* ordered ScSb0.5P0.5 (No. 194), (10-12) facet: r2SCAN meta-GGA work function φ 3.25 eV